Q: What does MACE-MPA-0 (machine-learned potential) give for GeSi4C4Sn (P3m1) (remark: doubtful: it relaxed to a cell whose proportions differ from the given one's by over 8%)?
A: The ΔH_f is 0.16 eV atom⁻¹.